amorphous Al2O3 with 7.2 OH/nm², reaction FC6H4NH2* → FC6H4NH2 at a full inhibitor layer of FC6H4NH2 (bound by FC6H4NH2 + OH* → C6H5NF* + H2O; 3.6 per nm²), simulation cell cross-section 1.11 nm²; optB88-vdW//r²SCAN+rVV10 (remark: r2SCAN+rVV10 missed its lab check on layers' densities and losses; one patch of a glass that a learned potential made; the slab has a lower form); ΔE_rxn to the separated products 1.52 eV